intermetallic YSc₂Al (P4mm) by PET-OMat-S (machine-learned potential) (remark: without LO-TO splitting) => highest optical phonon frequency at Γ 245 cm^-1
intermetallic La₃Pt₃Ni (Imm2) by PET-OMat-S (machine-learned potential) (remark: without LO-TO splitting) => highest optical phonon frequency at Γ 210 cm^-1
intermetallic Ag₈Al (I4/mmm) by PET-OMAD-S (machine-learned potential) (remark: without LO-TO splitting) => highest optical phonon frequency at Γ 198 cm^-1
intermetallic VWMoRu (F4̄3m) by DFT (PBEsol) (remark: without LO-TO splitting) => highest optical phonon frequency at Γ 237 cm^-1